Simulation summary

compound	system	theory	remark	energy of the segregated solute minus that of the solute on a substitutional site in bulk CoSi2 [eV]
Mn substituting for Si at the symmetric Σ3 [1-10] tilt grain boundary with (112) boundary plane in fluorite CoSi2	Si substitutional site, 1.3 Å off the boundary plane, 1 solute/1.04 nm²	r2SCAN meta-GGA	not checked against measurements	-0.94